{"formula": "bare Mo(110)", "case": "reaction nPrCOOH → C4H7O2* + H* (by C-H scission; nPrCOOH = butanoic acid), 1.12 nm² cell", "xc": "rev-vdW-DF2//r2SCAN+rVV10", "remark": "not checked against measurements", "ΔE, separated reactants → adsorbed products, annealed surface [eV]": -1.91}
{"formula": "reaction Ru(dmpd)* + O* → Ru* + CH3C(CH2)CHC(CH2)(CH3)O* on Ru(10-15)", "case": "dmpd: 2,4-dimethylpentadienyl", "xc": "RPBE//rev-vdW-DF2", "remark": "this method puts whole depositions too far uphill", "reaction energy with each species adsorbed separately [eV]": 1.67}